Sc2O3 (space group R-3c) | r2SCAN+U | energy of formation -3.91 eV per atom [experimental value: Sc2O3 (Ia-3): formation enthalpy -455.4 kcal/mol (298 K)]
TiPO3F3 (space group P2_1/c) | r2SCAN+rVV10 | energy of formation -3.07 eV per atom
Y2O2(CN2) (yttrium oxide carbodiimide) (space group P-3m1) | GGA-PBE | volume 14.1 Å³ per atom
BaMg(OH)4 (space group P4/nmm) | r2SCAN meta-GGA | energy of formation -1.73 eV per atom